Calculated properties

An O atom (bonded to H and C, and to Ta of the surface) of intact adsorbed acetylacetone (enol) on clean Ta(110) surface (coverage 0.81 per nm²) was studied in PBEsol ΔSCF on r²SCAN+rVV10 geometries (remark: not checked against measurements), where its core-level O 1s binding-energy shift (relative to O bonded to H and C in gaseous Hacac, after adding the adsorbate-free surface's work function) equals -0.17 eV.